First-principles data

| crystal | case | functional | remark | segregation energy at the most favourable site relative to the corresponding bulk CoSi<sub>2</sub> site, negative if bound [eV] |
|---|---|---|---|---|
| interstitial O at the Σ3 (112)[1-10] symmetric tilt grain boundary in fluorite CoSi2 | 0.96 solute atoms per nm² | r2SCAN | not checked against measurements | -1.28 |